Ge3Hf4Si (space group #6) | r2SCAN | mean Ge–neighbor distance (9 nearest neighbors): 2.754 angstrom | mean Si–neighbor distance (9 nearest neighbors): 2.720 angstrom